CaCd5 (space group No. 191), on the lattice of CaAu5 by PBEsol -> near-Fermi-level density of states (DOS, window half-width ≈ 0.2 eV) 0.326 states/eV per atom, Drude plasma energy ħω_p averaged over directions 5.803 eV, intraband plasma frequency ωp (E ∥ ab) 5.512 eV, intraband plasma energy for polarisation parallel to the c axis 6.347 eV, mean ρ0 × λ over crystal directions 13.66 10⁻¹⁶ Ω m², resistivity–mean free path product in the basal plane 14.30 10⁻¹⁶ Ω m²
AgMg2Pt (space group No. 47) by LDA (VWN) -> near-Fermi-level density of states (DOS, window half-width ≈ 0.2 eV) 0.288 states/eV per atom, average Fermi velocity 9.465 10⁵ m/s
Ag2Pt2Zn (space group No. 139) by LDA -> near-Fermi-level density of states (DOS, window half-width ≈ 0.2 eV) 0.286 states/eV per atom
Au4Ag2ZnCd (space group I4/mmm), +2% uniaxial strain along [110] by SCAN+rVV10 -> near-Fermi-level density of states (DOS, window half-width ≈ 0.2 eV) 0.279 states/eV per atom
ordered Zr1.5Hf0.5N (space group No. 38) by TPSS -> near-Fermi-level density of states (DOS, window half-width ≈ 0.2 eV) 0.472 states/eV per atom
CN3NbV3 (space group No. 156) by r2SCAN+D3(BJ)-ATM (remark: doubtful: the average over energy may be far from the value at the Fermi level itself, and can even change the other way) -> near-Fermi-level density of states (DOS, window half-width ≈ 0.2 eV) 0.411 states/eV per atom
HfS3Se3V2 (space group No. 156), on the lattice of HfSn2S3Se3 by r2SCAN+D3(BJ) -> near-Fermi-level density of states (DOS, window half-width ≈ 0.2 eV) 0.470 states/eV per atom, spin polarisation near the Fermi level 77.38 %, maximum site-projected spin moment 1.519 Bohr magnetons
Ag2InSr (space group No. 216) by PBEsol -> near-Fermi-level density of states (DOS, window half-width ≈ 0.2 eV) 0.608 states/eV per atom, elastic tensor component C11 50.45 GPa, elastic tensor component C12 51.93 GPa, elastic tensor component C44 -10.73 GPa, Drude plasma energy ħω_p averaged over directions 5.387 eV, mean ρ0 × λ over crystal directions 11.84 10⁻¹⁶ Ω m²